(010)-oriented TaWMo surface in Fmm2, no. 42, thickness t = 9.1 Å; GGA-PBEsol; specific surface energy: 3.12 J m⁻²
Pb2ZrTiO6 in Amm2, (010) surface, 16.0 Å film; BLYP; E_vac − E_VBM: 5.10 eV
PdNi in R-3m, no. 166; GGA-PBE; lattice parameter a: 2.700 angstrom; c-axis lattice parameter: 12.71 angstrom; D_calc: 10.26 g/cm3; average nearest-neighbor distance: 2.629 angstrom; smallest interatomic separation: 2.629 angstrom
C, sheet; RPBE; workfunction: 3.97 eV
(10-10)-oriented 2H-AlP surface, thickness t = 16.7 Å; GGA-PBE (remark: doubtful: it includes the strain energy of another functional's geometry); specific surface energy: 0.79 J m⁻²
CoAl in R-3m, no. 166; LDA (remark: doubtful); electronic density of states near the Fermi level (within about 0.4 eV): 0.412 states/eV per atom
D022 NbAl3, Hf incorporated on the Nb sublattice (Hf_Nb), 1 in every 9 substituted; SevenNet-l3i5 (machine-learned potential); substitution energy: 0.13 eV
(010)-oriented ZrPtSi2 surface in Pmc21, no. 26, thickness t = 6.9 Å; GGA-PBEsol; specific surface energy: 2.51 J m⁻²